| crystal | symmetry | method | average volume per atom [Å^3/atom] |
|---|---|---|---|
| Ta2Mn3Si | P63/mmc | r2SCAN | 13.5 |